Q: What does DFT (r2SCAN) give for a neutral Co monovacancy in TiCoAl [I4mm, No. 107] (27-atom supercell, elemental reference states)?
A: The formation energy is 1.2 eV.